Crystal, Space group, System, Method, Result
Mg2ZnO3, P-3m1, -1.6% axial strain in the [0001] direction, PET-OMat-S+D3(BJ) (machine-learned potential), strain energy 2.211 meV atom⁻¹; σ_uniaxial (tensile > 0) -4.586 GPa
SnSiO4, Cmmm, -0.5% uniaxial strain along [001], DFT-PBEsol, atomic volume 10 Å^3/atom
Ti2Si, R-3m, -, r2SCAN+rVV10, average DOS within approximately ±0.2 eV of the Fermi level 0.483 states/eV per atom
ordered Na0.25Li0.75Ta0.5Nb0.5O3, Cm, (001) in-plane biaxial strain of -1.5%, DFT-PBE, atomic volume 15 Å^3/atom